Computed values

compound & system & method & remark & C_Q (e²qQ/h) of ¹⁷O [MHz] \\
\hline
low-density amorphous InGaZnO4 (5.53 g/cm³) & O atom (bonded to 1 In, 1 Ga and 2 Zn; 3.31 Å from the defect) at an O vacancy holding two H (charge 0; as two H on metals; the missing O was bonded to 3 In and 1 Ga; nearest metals Ga at 1.9 Å, In at 2.3 Å, In at 2.4 Å, In at 2.8 Å and Zn at 3.3 Å) & HSE06 on r2SCAN geometries & such values missed their lab check; a learned potential made the glass; includes a lasting rearrangement of the glass & 3.76 \\